First-principles data

PBEsol gives xenotime ErPO4 a magnetic moment of 0.50 μB per atom.
rev-vdW-DF2 gives ZrP2O6H2 (space group P-3m1, trigonal) (under biaxial strain of +0.8% in the (0001) plane) an electron effective mass of 0.95 electron masses.
HSE06 predicts that NbWAl6 (space group Cmmm) (remark: doubtful: it includes the strain energy of another functional's geometry) has a formation energy of -0.33 eV per atom.
PBEsol gives Mg3Lu4Al (space group P4/mmm, tetragonal) a bulk modulus of 52 GPa.
r2SCAN predicts that Zr6Co4AgAu (space group I4/mmm, tetragonal) (uniaxially strained by -0.5% along [001]) has a lattice constant a of 4.476 Å, a lattice constant c of 20.55 Å, a density of 8.773 g/cm³, a mean distance to the nearest neighbour of 2.753 Å, a shortest distance from Zr to its first shell of neighbours of 2.693 Å and a longest distance from Zr to its first shell of neighbours of 3.165 Å.
rev-vdW-DF2 predicts that ZrS2Br2 (space group C2/m, monoclinic) has a volume of 26.3 Å³ per atom.
PBEsol gives Mg2LuWO6 (space group R3, rhombohedral) a density of states within about 0.2 eV of the Fermi level of 0.754 states/eV per atom.
r2SCAN predicts that Sr3Pd3Ga2Sn (space group Imm2, orthorhombic) has a density of 6.665 g/cm³, a mean distance to the nearest neighbour of 2.804 Å, a lattice constant a of 8.737 Å, a lattice constant b of 13.03 Å and a lattice constant c of 7.358 Å.